DFT results

* Na₃InS₃ (#15): r²SCAN+rVV10 conduction-band effective mass at 9° from the a axis 0.29 m₀, electron effective mass along the b axis 0.32 m₀, electron effective mass at 9° from the normal to the ab plane 0.36 m₀
* cesium tetrafluorobromate (#15): r²SCAN electron effective mass at 3° from the normal to the bc plane 3.9 m₀, me* at 3° from c 16 m₀, electron effective mass along the b axis 17 m₀